Simulation summary

HSE gives an arsenic dopant on a selenium site (site 2 of 2) in ordered MoS₀.₂₅Se₀.₅Te₁.₂₅ (Cm) (1 in 4) (remark: doubtful: it includes the strain energy of another functional's geometry) a substitution energy of 1.44 eV.
HSE gives a strontium dopant on a barium site in Al₄Au₄Ba₃ (I-42m) (1 in 9) a substitution energy of -0.13 eV.
MS-PBEl predicts that Ir substituting for Hf in rock-salt HfC (Fm-3m) (1 in 16) (remark: doubtful: it includes the strain energy of another functional's geometry) has a substitution energy of 4.68 eV.
r2SCAN+D3(BJ) predicts that a vanadium dopant on a tungsten site (site 1 of 2) in Ca₃O₆W (R-3) (1 in 4) has a substitution energy of 2.73 eV.
PET-OMat-S+D3(BJ) (machine-learned potential) predicts that a tin dopant on an indium site (site 4 of 8) in ordered InTe₀.₂₅Se₀.₅S₀.₂₅ (Pm) (1 in 16) has a substitution energy of 0.79 eV.
MACE-MPA-0 (machine-learned potential) gives Zr substituting for Ti (next to 12 Mn and 4 Ti) in Ti3Mn8Ga (P3m1) (1 in 9) a substitution energy of 0.49 eV.
PET-MAD-S 1.6 (machine-learned potential) predicts that a strontium dopant on a scandium site in CuScSe₄Zr (Imma) (1 in 4) has a substitution energy of 1.06 eV.
r2SCAN+rVV10 predicts that a chromium dopant on a niobium site in NbS (P3m1) (1 in 18) has a substitution energy of 0.74 eV.
LAK gives a cadmium dopant on an aluminum site (site 1 of 2) in ordered Ga₀.₂₅Al₀.₇₅As (I-42m) (1 in 12) (remark: doubtful: it includes the strain energy of another functional's geometry) a substitution energy of 1.67 eV.
GGA-PBEsol predicts that a strontium dopant on a barium site (site 3 of 3) in Ba₄Nb₂O₉ (P6₃/m) (1 in 8) has a substitution energy of -0.14 eV.
GGA-PBEsol predicts that a tantalum dopant on a ruthenium site in CoO₆RuSr₃ (R-3c) (1 in 4) has a substitution energy of -6.07 eV.
r2SCAN+rVV10 predicts that a tin dopant on a zinc site (6-fold site) in ordered inverse spinel O₄TiZn₂ (1 in 8) has a substitution energy of 2.09 eV.
DFT-LDA predicts that a tin dopant on a gallium site (site 2 of 2) in D022 Ga₃Hf (I4/mmm) (1 in 27) (remark: doubtful: it includes the strain energy of another functional's geometry) has a substitution energy of 0.25 eV.
DFT-LDA gives a manganese dopant on an iron site in Fe₂Si₂U (I4/mmm) (1 in 10) (remark: doubtful: it includes the strain energy of another functional's geometry) a substitution energy of 0.53 eV.
optPBE-vdW predicts that a gallium dopant on a tin site in As₄Ge₂Sn (P-42m) (1 in 4) (remark: doubtful: it includes the strain energy of another functional's geometry) has a substitution energy of 0.05 eV.
r2SCAN+rVV10 gives an oxygen dopant on a boron site in CrB-type BNb (Cmcm) (1 in 14) a substitution energy of -0.14 eV.
r²SCAN gives a gold dopant on a palladium site in BaGe₂PdRh (I-4m2) (1 in 5) a substitution energy of 1.00 eV.
OFR2 predicts that a boron dopant on a beryllium site in AsBePSn (Cc) (1 in 8) (remark: doubtful: it includes the strain energy of another functional's geometry) has a substitution energy of 1.62 eV.
r²SCAN predicts that Fe substituting for Ru (site 1 of 2) in TiTaRu2 (Cmmm) (1 in 12) has a substitution energy of 0.51 eV.
AM05 gives Ca substituting for K in K2HfTaO6 (Fm-3m) (1 in 8) (remark: doubtful: it includes the strain energy of another functional's geometry) a substitution energy of -4.09 eV.
r2SCAN+D3(BJ)+SOC gives a tantalum dopant on a niobium site (site 1 of 2) in NbS₃-I (1 in 8) (remark: doubtful: it includes the strain energy of another functional's geometry) a substitution energy of 0.23 eV.
MS-PBEl predicts that S substituting for Se (site 1 of 4) in ZrSn3Se8 (P-1) (1 in 16) (remark: doubtful: it includes the strain energy of another functional's geometry) has a substitution energy of -0.12 eV.
PET-OMat-S (machine-learned potential) predicts that a zinc dopant on a manganese site in Co₂GeMn (Fm-3m) (1 in 8) has a substitution energy of 0.54 eV.
GGA-PBEsol predicts that a phosphorus dopant on an arsenic site (next to 6 Cr and 3 Ti) in AsCrTi (P-62m) (1 in 9) has a substitution energy of -1.57 eV.
r²SCAN gives a fluorine dopant on an oxygen site in CsCuK₄O₂Se (P4/mmm) (1 in 8) a substitution energy of -0.42 eV.
MACE-MPA-0 (machine-learned potential) gives a bromine dopant on an oxygen site in rhombohedral BaO₃Ti (1 in 21) a substitution energy of 4.05 eV.
MACE-MPA-0+D3(BJ) (machine-learned potential) gives an iron dopant on an iridium site in ullmannite-type IrSbSe (P2₁3) (1 in 8) a substitution energy of 1.10 eV.
r²SCAN predicts that an iron dopant on a rhodium site in AuRhSn₂ (P-3m1) (1 in 9) has a substitution energy of 1.47 eV.
r2SCAN+D3(BJ) predicts that an indium dopant on a tantalum site in S₂Ta (R-3m) (1 in 8) has a substitution energy of 2.50 eV.
r2SCAN+rVV10 gives an iron dopant on a nickel site (site 2 of 2) in kagome-staircase Ni₃O₈V₂ (1 in 6) a substitution energy of -0.27 eV.
HSE gives a lanthanum dopant on an yttrium site (8-fold site) in O₇TaY₃ (Cmcm) (1 in 12) a substitution energy of -0.09 eV.
r²SCAN predicts that a lead dopant on a germanium site in spinel GeNi₂O₄ (1 in 4) has a substitution energy of 3.03 eV.